SevenNet-l3i5 (machine-learned potential) gives cubic Ge1 Ir1 Mn1 Mo1 (space group No. 216) a ΔH_f of -0.14 eV atom⁻¹. DFT-HSE06 predicts that tetragonal Ag2 La1 Y3 (space group No. 123) has a ΔH_f of -0.21 eV atom⁻¹. BEEF-vdW gives Cs2PbGe2Te4 (space group C2/m) (remark: doubtful: it includes the strain energy of another functional's geometry) a ΔH_f of -0.53 eV atom⁻¹. PET-OMat-S (machine-learned potential) predicts that tetragonal Ag4 Si3 Sr2 (space group No. 119) has a ΔH_f of -0.24 eV atom⁻¹. DFT-r2SCAN gives orthorhombic Al2 B2 Fe1 Mn2 (space group No. 65) (remark: doubtful: it includes the strain energy of another functional's geometry) a ΔH_f of -0.32 eV atom⁻¹. DFT (LDA) predicts that tetragonal Mn2 Nb1 Zr1 (space group No. 123) (remark: doubtful: it includes the strain energy of another functional's geometry) has a ΔH_f of -0.11 eV atom⁻¹. DFT-r2SCAN gives MgS (space group P42/mnm) a ΔH_f of -1.63 eV atom⁻¹. In experiments on MgS (Fm-3m), the formation enthalpy is -346 kJ/mol (298.15 K). DFT-HSE06 predicts that tetragonal La3 Pd2 (space group No. 139) (remark: doubtful: it relaxed to a cell whose proportions differ from the given one's by over 8%) has a ΔH_f of -0.68 eV atom⁻¹. DFT-r2SCAN gives orthorhombic Ag9 Au1 (space group No. 47) a ΔH_f of -0.02 eV atom⁻¹. DFT-HSE06 predicts that rhombohedral Ga1 Mn1 Pt1 Ru1 (space group No. 160) (remark: doubtful: it includes the strain energy of another functional's geometry) has a ΔH_f of -0.61 eV atom⁻¹. PET-OMAD-S (machine-learned potential) predicts that monoclinic Al1 As3 B1 Ga1 (space group No. 8) has a ΔH_f of -0.14 eV atom⁻¹. DFT-PBEsol predicts that orthorhombic Ga3 Ti2 (space group No. 63) has a ΔH_f of -0.40 eV atom⁻¹. DFT-PBEsol predicts that monoclinic ordered Mg0.6Cd0.4S0.4Te0.6 (space group No. 8) has a ΔH_f of -0.78 eV atom⁻¹. LAK gives tetragonal In1 Mn2 Rh3 (space group No. 123) (remark: doubtful: it includes the strain energy of another functional's geometry) a ΔH_f of -0.49 eV atom⁻¹. r2SCAN+D3(BJ) predicts that trigonal Re3 S5 Se1 (space group No. 156) (remark: doubtful) has a ΔH_f of -0.35 eV atom⁻¹. PET-OMat-S (machine-learned potential) gives trigonal C3 Si1 Ta1 Zr5 (space group No. 156) a ΔH_f of -0.54 eV atom⁻¹.